PET-OMAD-S (machine-learned potential) gives a (110) slab of GaInN2 (I-42d) (5.1 Å thick layer) a surface energy of 1.66 J/m2. DFT-LDA gives a (001) slab of Mo2W (Fmmm) (20.0 Å thick layer) (remark: doubtful: it includes the strain energy of another functional's geometry) a surface energy of 3.28 J/m2.